DFT results

transition-state theory on HSE06-D3(BJ)//r2SCAN+rVV10 with a ωB97M-V cluster correction gives the reaction O-AlMe2* + MeOH → O-AlMe(OMe)* + CH4 (co-reactant's ligand exchange; following O-H* + AlMe3 → O-AlMe2* + CH4; the grafted Al is bonded to one O and one OH of the surface) on (101) surface of α-cristobalite SiO₂ with 4.9 Q³ silanols per nm² (1.63 nm² cell) (remark: r2SCAN+rVV10 missed its lab check on barriers) a log10 of the rate constant (s⁻¹) for reaction from the adsorbed state at 100 °C of 0.6, a log10 of the rate constant (s⁻¹) for reaction from the adsorbed state at 200 °C of 3.0, a log10 of the rate constant (s⁻¹) for reaction from the adsorbed state at 300 °C of 4.6 and a log10 of the rate constant (s⁻¹) for reaction from the adsorbed state at 400 °C of 5.7.

ωB97X-D3(BJ) predicts that the gas-phase ligand exchange SiH(CH3)3 + GeH4 → SiH2(CH3)2 + GeH3CH3 has a molar activation entropy from infinitely separated reactants along the singlet reaction path at 1 bar and 298 K of -145.8 J/(mol K) and a ΔZPVE from the separated reactants to the singlet TS of 8.2 kJ/mol.

r2SCAN+rVV10 predicts that an anatase TiO₂ supercell of 16 formula units with 2 Sc and 1 W substituting for Ti (lowest arrangement found, stress-free) (remark: this method missed its lab check; the rutile cell can't hold a distortion that may lower it; these methods wrongly put other TiO2 phases below rutile) has an E − E_rutile of 7.4 meV per formula unit.

r2SCAN gives an O atom (neighbours Ga at 1.80 Å (which has 3 O), Zn at 1.98 Å (5 O), Zn at 1.98 Å (5 O); 2.04 Å from the defect) at an O vacancy with one H 3.6 Å away (charge 0; as H on metal; the missing O was bonded to 2 Ga and 1 Zn; the metals nearest to the vacant site are Ga at 1.6 Å, Ga at 1.8 Å, Zn at 2.1 Å, Ga at 3.2 Å and Ga at 3.3 Å) in amorphous Ga-Zn oxide (Ga:Zn = 2:1) (remark: a learned potential made the glass; this form is never the stable one in HSE06) a s-channel spin population in the atom's projector augmented-wave sphere of 0.003 electrons and a p contribution to the atom's net spin in its projector augmented-wave (PAW) sphere of 0.070 electrons.